Computed values

Ho2O6S in C2/c; HSE06; lattice thermal conductivity along the a axis at room temperature from the Boltzmann transport equation with HSE06: 1.94 W/(m K); κph,b (300 K, HSE06 BTE): 4.31 W/(m K); HSE06 lattice thermal conductivity κ_lat in the c direction at room temperature from the phonon Boltzmann equation: 3.71 W/(m K); cutoff MFP giving half of the total lattice thermal conductivity at room temperature by the BTE with the HSE06 hybrid functional: 7.5 nm; mean lattice contribution to the thermal conductivity at room temperature with all elements monoisotopic (Boltzmann equation, HSE06): 3.28 W/(m K); fraction of the scattering of heat-carrying phonons arising from four-phonon (4ph) processes in an HSE06 Boltzmann transport calculation at room temperature: 10.4 %
ordered Mg0.2Hg0.8S in I-4m2; HSE06; lattice thermal conductivity along the a axis at room temperature from the Boltzmann transport equation with HSE06: 1.85 W/(m K); κph,b (300 K, HSE06 BTE): 1.85 W/(m K); HSE06 lattice thermal conductivity κ_lat in the c direction at room temperature from the phonon Boltzmann equation: 1.27 W/(m K); cutoff MFP giving half of the total lattice thermal conductivity at room temperature by the BTE with the HSE06 hybrid functional: 18.3 nm; mean lattice contribution to the thermal conductivity at room temperature with all elements monoisotopic (Boltzmann equation, HSE06): 1.68 W/(m K); Γ_4ph/Γ_total of heat-carrying phonons (HSE06, 300 K): 31.1 %
Cu3TaSe2S2 in Cmm2; HSE06; lattice thermal conductivity along the a axis at room temperature from the Boltzmann transport equation with HSE06: 4.99 W/(m K); κph,b (300 K, HSE06 BTE): 4.48 W/(m K); HSE06 lattice thermal conductivity κ_lat in the c direction at room temperature from the phonon Boltzmann equation: 4.49 W/(m K); cutoff MFP giving half of the total lattice thermal conductivity at room temperature by the BTE with the HSE06 hybrid functional: 82.8 nm; mean lattice contribution to the thermal conductivity at room temperature with all elements monoisotopic (Boltzmann equation, HSE06): 4.72 W/(m K); fraction of the scattering of heat-carrying phonons arising from four-phonon (4ph) processes in an HSE06 Boltzmann transport calculation at room temperature: 13.7 %
ilmenite CdTiO3 in R-3; HSE06; lattice thermal conductivity along the a axis at room temperature from the Boltzmann transport equation with HSE06: 5.91 W/(m K); κph,b (300 K, HSE06 BTE): 5.91 W/(m K); HSE06 lattice thermal conductivity κ_lat in the c direction at room temperature from the phonon Boltzmann equation: 4.94 W/(m K); cutoff MFP giving half of the total lattice thermal conductivity at room temperature by the BTE with the HSE06 hybrid functional: 47.2 nm; mean lattice contribution to the thermal conductivity at room temperature with all elements monoisotopic (Boltzmann equation, HSE06): 5.63 W/(m K); fraction of the scattering of heat-carrying phonons arising from four-phonon (4ph) processes in an HSE06 Boltzmann transport calculation at room temperature: 8.0 %
P4Sr3 in Fdd2; HSE06; lattice thermal conductivity along the a axis at room temperature from the Boltzmann transport equation with HSE06: 2.12 W/(m K); κph,b (300 K, HSE06 BTE): 1.87 W/(m K); HSE06 lattice thermal conductivity κ_lat in the c direction at room temperature from the phonon Boltzmann equation: 2.34 W/(m K); cutoff MFP giving half of the total lattice thermal conductivity at room temperature by the BTE with the HSE06 hybrid functional: 35.1 nm; mean lattice contribution to the thermal conductivity at room temperature with all elements monoisotopic (Boltzmann equation, HSE06): 2.11 W/(m K); fraction of the scattering of heat-carrying phonons arising from four-phonon (4ph) processes in an HSE06 Boltzmann transport calculation at room temperature: 6.3 %
Ag2GaInO4 in P-3m1; HSE06; lattice thermal conductivity along the a axis at room temperature from the Boltzmann transport equation with HSE06: 10.10 W/(m K); κph,b (300 K, HSE06 BTE): 10.10 W/(m K); HSE06 lattice thermal conductivity κ_lat in the c direction at room temperature from the phonon Boltzmann equation: 16.43 W/(m K); cutoff MFP giving half of the total lattice thermal conductivity at room temperature by the BTE with the HSE06 hybrid functional: 40.7 nm; mean lattice contribution to the thermal conductivity at room temperature with all elements monoisotopic (Boltzmann equation, HSE06): 12.30 W/(m K); fraction of the scattering of heat-carrying phonons arising from four-phonon (4ph) processes in an HSE06 Boltzmann transport calculation at room temperature: 14.0 %
MnO4V in Imma; HSE06 (remark: without scattering by spins); lattice thermal conductivity along the a axis at room temperature from the Boltzmann transport equation with HSE06: 13.38 W/(m K); κph,b (300 K, HSE06 BTE): 8.93 W/(m K); HSE06 lattice thermal conductivity κ_lat in the c direction at room temperature from the phonon Boltzmann equation: 2.67 W/(m K); mean lattice contribution to the thermal conductivity at room temperature with all elements monoisotopic (Boltzmann equation, HSE06): 8.33 W/(m K); largest eigenvalue of the κl tensor at room temperature (HSE06 + BTE): 13.38 W/(m K)
cubic pyrochlore Ge2O7Y2; HSE06; lattice thermal conductivity along the a axis at room temperature from the Boltzmann transport equation with HSE06: 6.33 W/(m K); κph,b (300 K, HSE06 BTE): 6.33 W/(m K); HSE06 lattice thermal conductivity κ_lat in the c direction at room temperature from the phonon Boltzmann equation: 6.33 W/(m K); cutoff MFP giving half of the total lattice thermal conductivity at room temperature by the BTE with the HSE06 hybrid functional: 41.0 nm; mean lattice contribution to the thermal conductivity at room temperature with all elements monoisotopic (Boltzmann equation, HSE06): 6.35 W/(m K); fraction of the scattering of heat-carrying phonons arising from four-phonon (4ph) processes in an HSE06 Boltzmann transport calculation at room temperature: 13.0 %
As2CuO6 in C2/m; HSE06 (remark: without scattering by spins); lattice thermal conductivity along the a axis at room temperature from the Boltzmann transport equation with HSE06: 21.06 W/(m K); κph,b (300 K, HSE06 BTE): 19.54 W/(m K); HSE06 lattice thermal conductivity κ_lat in the c direction at room temperature from the phonon Boltzmann equation: 9.15 W/(m K); mean lattice contribution to the thermal conductivity at room temperature with all elements monoisotopic (Boltzmann equation, HSE06): 16.88 W/(m K); largest eigenvalue of the κl tensor at room temperature (HSE06 + BTE): 21.76 W/(m K)
monoclinic Ho2O3; HSE06; lattice thermal conductivity along the a axis at room temperature from the Boltzmann transport equation with HSE06: 3.71 W/(m K); κph,b (300 K, HSE06 BTE): 4.87 W/(m K); HSE06 lattice thermal conductivity κ_lat in the c direction at room temperature from the phonon Boltzmann equation: 3.53 W/(m K); cutoff MFP giving half of the total lattice thermal conductivity at room temperature by the BTE with the HSE06 hybrid functional: 26.2 nm; mean lattice contribution to the thermal conductivity at room temperature with all elements monoisotopic (Boltzmann equation, HSE06): 4.05 W/(m K); fraction of the scattering of heat-carrying phonons arising from four-phonon (4ph) processes in an HSE06 Boltzmann transport calculation at room temperature: 12.5 %
La4O4S3 in Amm2; HSE06; lattice thermal conductivity along the a axis at room temperature from the Boltzmann transport equation with HSE06: 5.82 W/(m K); κph,b (300 K, HSE06 BTE): 7.27 W/(m K); HSE06 lattice thermal conductivity κ_lat in the c direction at room temperature from the phonon Boltzmann equation: 3.39 W/(m K); cutoff MFP giving half of the total lattice thermal conductivity at room temperature by the BTE with the HSE06 hybrid functional: 34.6 nm; mean lattice contribution to the thermal conductivity at room temperature with all elements monoisotopic (Boltzmann equation, HSE06): 5.50 W/(m K); fraction of the scattering of heat-carrying phonons arising from four-phonon (4ph) processes in an HSE06 Boltzmann transport calculation at room temperature: 4.8 %
Cd3BeS4 in I-42m; HSE06; lattice thermal conductivity along the a axis at room temperature from the Boltzmann transport equation with HSE06: 7.66 W/(m K); κph,b (300 K, HSE06 BTE): 7.66 W/(m K); HSE06 lattice thermal conductivity κ_lat in the c direction at room temperature from the phonon Boltzmann equation: 6.99 W/(m K); cutoff MFP giving half of the total lattice thermal conductivity at room temperature by the BTE with the HSE06 hybrid functional: 171.0 nm; mean lattice contribution to the thermal conductivity at room temperature with all elements monoisotopic (Boltzmann equation, HSE06): 7.68 W/(m K); fraction of the scattering of heat-carrying phonons arising from four-phonon (4ph) processes in an HSE06 Boltzmann transport calculation at room temperature: 12.2 %
GeNa2O3 in Cmc21; HSE06; lattice thermal conductivity along the a axis at room temperature from the Boltzmann transport equation with HSE06: 4.06 W/(m K); κph,b (300 K, HSE06 BTE): 4.23 W/(m K); HSE06 lattice thermal conductivity κ_lat in the c direction at room temperature from the phonon Boltzmann equation: 5.16 W/(m K); cutoff MFP giving half of the total lattice thermal conductivity at room temperature by the BTE with the HSE06 hybrid functional: 23.4 nm; mean lattice contribution to the thermal conductivity at room temperature with all elements monoisotopic (Boltzmann equation, HSE06): 4.51 W/(m K); fraction of the scattering of heat-carrying phonons arising from four-phonon (4ph) processes in an HSE06 Boltzmann transport calculation at room temperature: 11.5 %
Nd3BiO6 in R-3; HSE06; lattice thermal conductivity along the a axis at room temperature from the Boltzmann transport equation with HSE06: 2.35 W/(m K); κph,b (300 K, HSE06 BTE): 2.35 W/(m K); HSE06 lattice thermal conductivity κ_lat in the c direction at room temperature from the phonon Boltzmann equation: 2.07 W/(m K); cutoff MFP giving half of the total lattice thermal conductivity at room temperature by the BTE with the HSE06 hybrid functional: 17.3 nm; mean lattice contribution to the thermal conductivity at room temperature with all elements monoisotopic (Boltzmann equation, HSE06): 2.26 W/(m K); fraction of the scattering of heat-carrying phonons arising from four-phonon (4ph) processes in an HSE06 Boltzmann transport calculation at room temperature: 20.3 %
microcline AlKO8Si3; HSE06; lattice thermal conductivity along the a axis at room temperature from the Boltzmann transport equation with HSE06: 2.69 W/(m K); κph,b (300 K, HSE06 BTE): 2.58 W/(m K); HSE06 lattice thermal conductivity κ_lat in the c direction at room temperature from the phonon Boltzmann equation: 2.21 W/(m K); cutoff MFP giving half of the total lattice thermal conductivity at room temperature by the BTE with the HSE06 hybrid functional: 4.0 nm; mean lattice contribution to the thermal conductivity at room temperature with all elements monoisotopic (Boltzmann equation, HSE06): 2.37 W/(m K); fraction of the scattering of heat-carrying phonons arising from four-phonon (4ph) processes in an HSE06 Boltzmann transport calculation at room temperature: 25.8 %; vs expt.: thermal conductivity = 2.3 W/(m K) (microcline, 298 K, average of literature measurements, mostly 20-35 C), thermal conductivity = 2.6 W/(m K) (microcline, 298 K)
AsGaSZn in R3m; HSE06; lattice thermal conductivity along the a axis at room temperature from the Boltzmann transport equation with HSE06: 20.16 W/(m K); κph,b (300 K, HSE06 BTE): 20.16 W/(m K); HSE06 lattice thermal conductivity κ_lat in the c direction at room temperature from the phonon Boltzmann equation: 19.70 W/(m K); cutoff MFP giving half of the total lattice thermal conductivity at room temperature by the BTE with the HSE06 hybrid functional: 204.4 nm; mean lattice contribution to the thermal conductivity at room temperature with all elements monoisotopic (Boltzmann equation, HSE06): 20.56 W/(m K); fraction of the scattering of heat-carrying phonons arising from four-phonon (4ph) processes in an HSE06 Boltzmann transport calculation at room temperature: 9.5 %
O5Y2Zr in Pnma; HSE06; lattice thermal conductivity along the a axis at room temperature from the Boltzmann transport equation with HSE06: 5.46 W/(m K); κph,b (300 K, HSE06 BTE): 7.22 W/(m K); HSE06 lattice thermal conductivity κ_lat in the c direction at room temperature from the phonon Boltzmann equation: 6.28 W/(m K); cutoff MFP giving half of the total lattice thermal conductivity at room temperature by the BTE with the HSE06 hybrid functional: 33.1 nm; mean lattice contribution to the thermal conductivity at room temperature with all elements monoisotopic (Boltzmann equation, HSE06): 6.35 W/(m K); fraction of the scattering of heat-carrying phonons arising from four-phonon (4ph) processes in an HSE06 Boltzmann transport calculation at room temperature: 4.6 %
BeMgSe2 in I-42d; HSE06; lattice thermal conductivity along the a axis at room temperature from the Boltzmann transport equation with HSE06: 20.04 W/(m K); κph,b (300 K, HSE06 BTE): 20.04 W/(m K); HSE06 lattice thermal conductivity κ_lat in the c direction at room temperature from the phonon Boltzmann equation: 17.32 W/(m K); cutoff MFP giving half of the total lattice thermal conductivity at room temperature by the BTE with the HSE06 hybrid functional: 122.2 nm; mean lattice contribution to the thermal conductivity at room temperature with all elements monoisotopic (Boltzmann equation, HSE06): 21.09 W/(m K); fraction of the scattering of heat-carrying phonons arising from four-phonon (4ph) processes in an HSE06 Boltzmann transport calculation at room temperature: 7.5 %
Al2C3N6 in R-3c; HSE06; lattice thermal conductivity along the a axis at room temperature from the Boltzmann transport equation with HSE06: 11.71 W/(m K); κph,b (300 K, HSE06 BTE): 11.71 W/(m K); HSE06 lattice thermal conductivity κ_lat in the c direction at room temperature from the phonon Boltzmann equation: 17.02 W/(m K); cutoff MFP giving half of the total lattice thermal conductivity at room temperature by the BTE with the HSE06 hybrid functional: 27.7 nm; mean lattice contribution to the thermal conductivity at room temperature with all elements monoisotopic (Boltzmann equation, HSE06): 13.49 W/(m K); fraction of the scattering of heat-carrying phonons arising from four-phonon (4ph) processes in an HSE06 Boltzmann transport calculation at room temperature: 14.2 %
CuAl3P2Se2 in P-4m2; HSE06; lattice thermal conductivity along the a axis at room temperature from the Boltzmann transport equation with HSE06: 10.89 W/(m K); κph,b (300 K, HSE06 BTE): 10.89 W/(m K); HSE06 lattice thermal conductivity κ_lat in the c direction at room temperature from the phonon Boltzmann equation: 4.23 W/(m K); cutoff MFP giving half of the total lattice thermal conductivity at room temperature by the BTE with the HSE06 hybrid functional: 52.7 nm; mean lattice contribution to the thermal conductivity at room temperature with all elements monoisotopic (Boltzmann equation, HSE06): 8.80 W/(m K); fraction of the scattering of heat-carrying phonons arising from four-phonon (4ph) processes in an HSE06 Boltzmann transport calculation at room temperature: 13.4 %
La3O6Y in R-3; HSE06; lattice thermal conductivity along the a axis at room temperature from the Boltzmann transport equation with HSE06: 7.37 W/(m K); κph,b (300 K, HSE06 BTE): 7.37 W/(m K); HSE06 lattice thermal conductivity κ_lat in the c direction at room temperature from the phonon Boltzmann equation: 6.45 W/(m K); cutoff MFP giving half of the total lattice thermal conductivity at room temperature by the BTE with the HSE06 hybrid functional: 90.2 nm; mean lattice contribution to the thermal conductivity at room temperature with all elements monoisotopic (Boltzmann equation, HSE06): 7.07 W/(m K); fraction of the scattering of heat-carrying phonons arising from four-phonon (4ph) processes in an HSE06 Boltzmann transport calculation at room temperature: 2.9 %
O6Pr3Tb in R-3; HSE06; lattice thermal conductivity along the a axis at room temperature from the Boltzmann transport equation with HSE06: 9.34 W/(m K); κph,b (300 K, HSE06 BTE): 9.34 W/(m K); HSE06 lattice thermal conductivity κ_lat in the c direction at room temperature from the phonon Boltzmann equation: 8.44 W/(m K); cutoff MFP giving half of the total lattice thermal conductivity at room temperature by the BTE with the HSE06 hybrid functional: 113.5 nm; mean lattice contribution to the thermal conductivity at room temperature with all elements monoisotopic (Boltzmann equation, HSE06): 9.04 W/(m K); fraction of the scattering of heat-carrying phonons arising from four-phonon (4ph) processes in an HSE06 Boltzmann transport calculation at room temperature: 2.7 %
BrO4Y3 in Cmcm; HSE06; lattice thermal conductivity along the a axis at room temperature from the Boltzmann transport equation with HSE06: 7.17 W/(m K); κph,b (300 K, HSE06 BTE): 3.88 W/(m K); HSE06 lattice thermal conductivity κ_lat in the c direction at room temperature from the phonon Boltzmann equation: 6.16 W/(m K); cutoff MFP giving half of the total lattice thermal conductivity at room temperature by the BTE with the HSE06 hybrid functional: 11.8 nm; mean lattice contribution to the thermal conductivity at room temperature with all elements monoisotopic (Boltzmann equation, HSE06): 5.76 W/(m K); fraction of the scattering of heat-carrying phonons arising from four-phonon (4ph) processes in an HSE06 Boltzmann transport calculation at room temperature: 10.2 %
Al3CoO6 in R3; HSE06; lattice thermal conductivity along the a axis at room temperature from the Boltzmann transport equation with HSE06: 35.65 W/(m K); κph,b (300 K, HSE06 BTE): 35.65 W/(m K); HSE06 lattice thermal conductivity κ_lat in the c direction at room temperature from the phonon Boltzmann equation: 38.12 W/(m K); cutoff MFP giving half of the total lattice thermal conductivity at room temperature by the BTE with the HSE06 hybrid functional: 74.3 nm; mean lattice contribution to the thermal conductivity at room temperature with all elements monoisotopic (Boltzmann equation, HSE06): 36.51 W/(m K); fraction of the scattering of heat-carrying phonons arising from four-phonon (4ph) processes in an HSE06 Boltzmann transport calculation at room temperature: 1.9 %